DFT results

We ran r²SCAN on r²SCAN+rVV10 geometries on a Hf atom (in C6H16HfN2; bonded to 2 N, and to 3 O of the surface) of the adsorbed product of the step O-H* + O-Hf(NEtMe)3* → (O)2Hf(NEtMe)2* + HNEtMe (earlier: Hf(NEtMe)4 binds at O-H and loses NEtMe as HNEtMe) on hydroxylated monoclinic ZrO2(001), with 7.5 bridging OH per nm² (coverage 0.93 per nm²) (remark: the product may have lower forms) and found that its ground-state q_Bader(Hf) is 2.46 e, its Hf Bader charge (core-hole state, incl. hole charge) is 2.54 e and its number of electrons gained by the adsorbate on core-hole formation from Bader analysis, which overestimates the charge transfer is 0.48.
We ran ωB97M-V//ωB97X-D3(BJ) on gaseous Co(tmeda)(C2H5)Cl (tmeda: tetramethylethylenediamine) and found that its 2S + 1 of the lowest-energy spin state is 4.
We ran ωB97X-D3(BJ) on the gas-phase ligand exchange Rh(EtCp)(chd) + AlH3 → RhH(chd) + AlH2(EtCp) (chd: 1,3-cyclohexadiene) and found that its r(Rh–H) for the bond formed in the first product is 1.60 Å, its Mayer's bond order for the new rhodium-hydrogen bond in the first-listed product is 0.90, its charge on Rh in the first product from Hirshfeld population analysis is 0.22 e, its d(Al–C) of the new bond in the second product is 2.22 Å, its Mayer bond order of the second product's new aluminum–carbon bond is 1.87 and its q_Hirshfeld(Al) in product 2 is 0.39 e.
We ran r²SCAN with half a core hole on an O atom (neighbours Zn at 1.98 Å (which has 4 O), In at 2.06 Å (5 O), In at 2.10 Å (5 O); 2.53 Å from the defect) at an O vacancy (charge 0; the missing O was bonded to 2 In and 2 Zn; nearest metals In at 2.0 Å, Zn at 2.0 Å, Zn at 2.1 Å, In at 2.4 Å and Zn at 3.4 Å) in indium zinc oxide (amorphous, 1 In per 2 Zn) (broadening width 1 eV, energies corrected to reproduce the experimental peak in ZnO) (remark: not checked against measurements; a learned potential made the glass; it may ionize in a larger cell) and found that its O K-edge XAS peak cross-section (1st of 3 peaks) is 1.03 Mb, its cross section at the 2nd of 3 maxima in the O K-edge NEXAFS is 0.83 Mb and its maximum cross-section of the 3rd of 3 peaks in the O K-edge absorption spectrum is 0.66 Mb.
We ran transition-state theory with Eckart tunneling on ωB97M-V//ωB97X-D3(BJ) on the gas-phase protolysis Si(CH3)4 + CH3C(O)OH → Si(CH3)3(OC(CH3)(O)) + CH4 (remark: this method missed its lab check on rates) and found that its log10(k_∞/cm³ molecule⁻¹ s⁻¹) at 100 °C is -37.8, its log10(k_∞/cm³ molecule⁻¹ s⁻¹) at 200 °C is -33.0, its log10(k_∞/cm³ molecule⁻¹ s⁻¹) at 300 °C is -29.9 and its log10(k_∞/cm³ molecule⁻¹ s⁻¹) at 400 °C is -27.6.
We ran detailed balance with unit sticking on optB88-vdW//rev-vdW-DF2 on Al(C2H5)Cl2* on Al/Ru-terminated RuAl(110) (remark: the same calculation in rev-vdW-DF2 missed its lab check on binding energies) and found that its lg(k_des/s⁻¹) at T = 200 °C is -6.4, its lg(k_des/s⁻¹) at T = 300 °C is -2.2 and its lg(k_des/s⁻¹) at T = 400 °C is 0.8.
When the elementary step *SiF2I2 → *SiFI2 + *F on the Ni/Si-terminated (010) facet of NiSi in the cell setting with b < a < c is calculated with harmonic transition-state theory on optB88-vdW//rev-vdW-DF2 (remark: the same calculation in rev-vdW-DF2 missed its lab check on barriers; the path may rise further; only an estimate, as no saddle converged), the decadic logarithm of the forward rate coefficient in s⁻¹ at 200 °C is 10.1, the decadic logarithm of the forward rate coefficient in s⁻¹ at 300 °C is 10.4, the decadic logarithm of the forward rate coefficient in s⁻¹ at 400 °C is 10.7, the log10 of the reverse rate constant in s⁻¹ at 300 °C, per site at unit coverages is -0.2 and the log10 of the reaction probability per incident gas molecule at 300 °C is -0.9.
We ran HSE06 on r²SCAN geometries on an O atom (bonded to 2 In and 2 Zn; 2.92 Å from the defect) at an O vacancy holding two H (charge 0; as two H on metals; the missing O was bonded to 1 Ga and 2 Zn; nearest metals Ga at 1.9 Å, Zn at 1.9 Å, Zn at 2.1 Å, Zn at 3.1 Å and Ga at 3.3 Å) in amorphous In-Ga-Zn oxide (In:Ga:Zn = 1:1:2) (remark: such values missed their lab check; a learned potential made the glass) and found that its nuclear quadrupole coupling constant C_Q of ¹⁷O is -3.47 MHz.